DFT-PBE predicts that Li2MnCl6 (P42/mnm) has a calculated least direct gap of 0.91 eV. r²SCAN+rVV10 gives Fe<sub>2</sub>Mn<sub>3</sub>Cd<sub>2</sub>S<sub>8</sub> (#8) a calculated least direct gap of 1.13 eV. hybrid DFT (HSE06) gives PbCsSb (#44) a calculated least direct gap of 0.90 eV. HSE06+D3 predicts that BiPb<sub>2</sub>O<sub>4</sub>Cl (#99) has a calculated least direct gap of 1.84 eV and a density of 9.35 g/cm³. hybrid DFT (HSE06) gives VAg<sub>4</sub>O<sub>4</sub>Cl (#82) a calculated least direct gap of 2.74 eV. hybrid DFT (HSE06) predicts that Ba2FeO3 (P21/c) has a calculated least direct gap of 3.46 eV and a density of 5.38 g/cm³. r²SCANh gives Cs<sub>2</sub>PtAu<sub>2</sub>C<sub>4</sub>N<sub>4</sub> (#12) a calculated least direct gap of 3.23 eV, a calculated band gap with spin-orbit coupling of 3.04 eV, a density of 5.11 g/cm³ and an energy above competing phases of 184 meV/atom. r²SCAN+U gives Cs<sub>3</sub>NiO<sub>6</sub> (#2) a calculated least direct gap of 0.78 eV. r²SCAN+rVV10 predicts that FeLaI<sub>3</sub>Cl<sub>3</sub> (#146) has a calculated least direct gap of 0.88 eV. DFT (r2SCAN) gives AgCsSiCl<sub>6</sub> (#2) a calculated least direct gap of 3.17 eV. r²SCANh gives Cu<sub>4</sub>B<sub>12</sub>S<sub>7</sub> (#80) a calculated least direct gap of 2.06 eV and a density of 3.40 g/cm³. r²SCAN+rVV10 predicts that NiN<sub>2</sub>H<sub>6</sub>Cl<sub>2</sub> (#8) has a calculated least direct gap of 2.36 eV.